* TiO$_{2}$-terminated tetragonal SrTiO$_{3}$ (001), bare before modification, with 9.9 O/nm² substituted by 2 F each, cell area 1.21 nm²: r²SCAN+rVV10 (remark: a rebuilt layer, which a real surface needn't reach; from a provisional projection; the slab may be too thin) average ICOHP per intact Sr–O backbond prior to modification, for raised surface Sr coordinated to 5 added F -0.60 eV, average ICOHP of the intact Sr–O back bonds after modification for a lifted surface Sr atom bonded to 5 added F -0.15 eV